First-principles data

[PBEsol] orthorhombic Y2Sb (space group #62), (010)-oriented surface, 8.6 Å film: surface energy = 1.1 J/m²
[mBEEF] monoclinic TaPt5 (space group #12), (100)-oriented surface, 12.6 Å film (remark: doubtful: it includes the strain energy of another functional's geometry): surface energy = 2.0 J/m²
[HSE12s] Ni4Cu (space group I4/m), (110) surface, 3.9 Å film (remark: doubtful: it includes the strain energy of another functional's geometry): surface energy = 1.1 J/m²
[HSE06] cubic Ni2As (space group #225), (111)-oriented surface, 9.3 Å film (remark: doubtful: it includes the strain energy of another functional's geometry): surface energy = 0.8 J/m²
[r2SCAN] ScRuNiZn (space group F-43m), (110) surface, 4.3 Å film: surface energy = 1.5 J/m²
[LDA] rhombohedral SnC (space group #166), (11-20)-oriented surface, 5.3 Å film (remark: doubtful: this method may have relaxed the cell to another structure than the given one): surface energy = 0.9 J/m²
[MACE-MPA-0 (machine-learned potential)] tetragonal MgHfZrAg (space group #99), (110)-oriented surface, 4.5 Å film: surface energy = 1.3 J/m²
[PBEsol] cubic Mg2RuH6 (space group #225), (111)-oriented surface, 11.4 Å film: surface energy = 0.6 J/m²
[LDA] hexagonal Sc4InGeC2 (space group #187), (11-20)-oriented surface, 4.9 Å film (remark: doubtful: it includes the strain energy of another functional's geometry): surface energy = 1.7 J/m²
[r²SCAN+D3(BJ)-ATM] tetragonal YScN2 (space group #141), (110)-oriented surface, 16.6 Å film: surface energy = 2.6 J/m²
[HSE06] HfRhNiZn (space group I-4m2), (100) surface, 8.1 Å film (remark: doubtful: it includes the strain energy of another functional's geometry): surface energy = 2.0 J/m²
[r2SCAN] tetragonal ZrBi (space group #129), (001)-oriented surface, 18.8 Å film: surface energy = 0.2 J/m²